DFT results

When W_6 on clean rutile TiO2(110) (lowest heaped or upright form) is calculated with r2SCAN+rVV10 (remark: depends on the slab's thickness), the minimum W-W interatomic distance in the cluster is 2.40 Å, the min. distance to a surface oxygen atom is 2.05 Å, the total Bader charge of the cluster is 3.06 e, the Hirshfeld net spin population N↑ − N↓ of the cluster is 0.9 μB and the binding energy of the cluster to the surface, relative to the free cluster in the same frozen geometry (positive if bound) is 12.53 eV.

When W_2 supported on adsorbate-free hexagonal-phase La2O3(0001) (lowest flat-lying form) is calculated with r2SCAN+rVV10, the minimum W-W interatomic distance in the cluster is 2.16 Å, the min. distance to a surface oxygen atom is 2.05 Å, the total Bader charge of the cluster is 0.45 e, the Hirshfeld net spin population N↑ − N↓ of the cluster is 0.0 μB and the binding energy of the cluster to the surface, relative to the free cluster in the same frozen geometry (positive if bound) is 3.69 eV.